Task: estimate the r2SCAN result for CuAg3Zn2Si2Te8 (space group C2) (remark: doubtful: it includes the strain energy of another functional's geometry).
Answer: mixing enthalpy with respect to I4̄2m Cu₂ZnSiTe₄ and I4̄2m Ag₂ZnSiTe₄ 5.568 meV/atom

Task: estimate the SevenNet-l3i5 (machine-learned potential) result for ZnAgCuSiTe₄ (space group C2).
Answer: mixing enthalpy with respect to I4̄2m Cu₂ZnSiTe₄ and I4̄2m Ag₂ZnSiTe₄ 3.791 meV/atom